Crystal, Method, Shortest distance across [Å], Interface dipole [eV]
film of P-3m1 Ag2F(10-10) on C2/m Ga2O3(100), r²SCAN+rVV10, 1.99, -0.698
P4/mmm NbRu(101) on F-43m ZnS(110), r²SCAN+rVV10, 2.41, 0.164
"P-6m2 WN(10-10) on P42/nmc ZrO2(100), fit 4", r²SCAN+rVV10, 1.78, 1.16
"film of Fm-3m Ag(111) on F-43m BAs(111)A, lattice match 3", r²SCAN+rVV10, 2.25, 0.315
film of Pm-3m FeNi3(100) on Fm-3m KI(100), r²SCAN+rVV10, 2.99, 2.35
film of I4/mcm Zr2Si(101) on P63mc ZnO(10-10), r²SCAN+rVV10, 2.04, -1.07
film of R-3 CaPdF6(01-12) on R-3c InF3(01-12), r²SCAN+rVV10, 2.16, -1.28
P63/mmc MnAs(10-10) on Pm-3m SrTiO3(110), r²SCAN+rVV10, 1.88, 0.929